Crystal	Space group	System	Theory	Remark	Result	experimental value
CrSeI	P21/m	-	r²SCAN+rVV10	-	ΔH_f -0.9 eV atom⁻¹	-
Pd3Al	I4/mcm	Ge at the Al position (Ge_Al), 1-in-8 replacement	r²SCAN+SOC	doubtful: it includes the strain energy of another functional's geometry	ΔE_sub 0.9 eV	-
PdCrO4 (100) surface	Cmmm	9.4 Å slab	r2SCAN	-	near-Fermi-level density of states (DOS, window half-width ≈ 0.2 eV) 0.353 states/eV per atom; spin polarisation in the vicinity of the Fermi level 83.75 %; maximum atom-resolved spin moment 2.106 μB	-
Ta2Mo5C3N4	P-6m2	-	MS1	-	near-Fermi-level density of states (DOS, window half-width ≈ 0.4 eV) 0.402 states/eV per atom	-
Ga6Te4SeS	Cm	2D form, thickness of 2 layers	HSE06+D3(BJ)	doubtful	ionisation energy 5.7 eV	-
Ta3Nb2C2N3	P3m1	Zr at the Ta position (Zr_Ta) (site 1 of 3), 1-in-12 replacement	LDA	doubtful: it includes the strain energy of another functional's geometry	ΔE_sub 0.3 eV	-
ordered Sn0.5Ge0.5Te	-	Sb at the Te position (Sb_Te) (5-fold site) in a sheet, 1-in-18 replacement	r2SCAN	-	lattice constant a 4.274 Å; cell parameter along the b axis 4.685 Å; out-of-plane distance between the outermost atoms 3.217 Å; average bond length at the dopant site (5 nearest neighbors) 3.009 Å; per-atom area change ΔA/A_0 -2.184 %	-
PtPd5Ag4 (110) surface	P4/mmm	7.9 Å slab	PBEsol	-	surface energy per unit area 1.6 J/m^2	-
Sc5Bi4Se	I4/mmm	-	vdW-DF2	doubtful: it includes the strain energy of another functional's geometry	ΔH_f -0.7 eV atom⁻¹	-
NaLuSeS	P2/m	-	N12	doubtful: it includes the strain energy of another functional's geometry	excess enthalpy over a mechanical mixture of R-3m NaLuSe2 and R-3m NaLuS2 13.17 meV/atom	-
Cd2ZnS2Se	Cm	Au at the Zn position (Au_Zn), 1-in-5 replacement	HSE06+D3(BJ)	-	computed maximum bandgap in the neighbourhood of the Fermi energy 1.118 eV; cell spin magnetic moment 1 μB; maximum atom-resolved spin moment 0.238 μB	-
MnAl	Pm-3m	-	HISS	-	maximum atom-resolved spin moment 3.920 μB	MnAl (τ, P4/mmm): ordered moment = 1.94 μB (for Mn)
Co4Cu3PtNi6	P1	-	HSE06	-	magnetic moment 0.9 μB/atom	-
Ca2PtAu	Amm2	Zr substituting for Ca (next to 4 Au and 3 Pt), 1 in 12	r2SCAN	doubtful	ΔE_sub 0.6 eV	-
YZnAsO (11-20) surface	R-3m	3.9 Å slab	r²SCAN+D3(BJ)-ATM	-	surface energy per unit area 1.0 J/m^2	-
PrAl2Si2	P-3m1	-	HSE06	-	near-Fermi-level density of states (DOS, window half-width ≈ 0.2 eV) 0.315 states/eV per atom; spin polarisation in the vicinity of the Fermi level 12.78 %; maximum atom-resolved spin moment 2.005 μB	-
Cs2PtSSe	Imm2	-	PBEsol	-	mean high-frequency relative permittivity 6.241; orientationally averaged refractive index in the long-wavelength limit 2.498	-
Rh2ZnPdBi8	I4/mmm	-	r²SCAN-L	-	average volume per atom 27 Å³ per atom	-
GaAl2B2P4N	Imm2	-	TM	doubtful: it includes the strain energy of another functional's geometry	excess enthalpy over a mechanical mixture of Imm2 GaAl2B2N5 and Imm2 GaAl2B2P5 129.1 meV/atom	-
Ba2Bi2Se5	P-3m1	neutral Ba monovacancy (V_Ba), 36-atom host supercell	LC-ωPBE	-	computed ε(lowest unoccupied) − ε(highest occupied) 2.955 eV	-
Cu3Zn	P63/mmc	-	r2SCAN	doubtful	near-Fermi-level density of states (DOS, window half-width ≈ 0.4 eV) 0.245 states/eV per atom	-
ordered Hf0.5Zr0.375Ti0.125	Pmn21	W at the Zr position (W_Zr) (site 1 of 2), 1-in-12 replacement	HSE12	-	near-Fermi-level density of states (DOS, window half-width ≈ 0.4 eV) 0.578 states/eV per atom	-
PuRh3	Pm-3m	Ni at the Rh position (Ni_Rh), 1-in-24 replacement	r2SCAN	doubtful: the cells may be in different spin or electronic states, so their differences needn't come from the stated change	ΔE_sub -17.9 eV	-
W2TiMoS8	Pmm2	-	GFN1-xTB (tight binding)	-	near-Fermi-level density of states (DOS, window half-width ≈ 0.4 eV) 0.375 states/eV per atom	-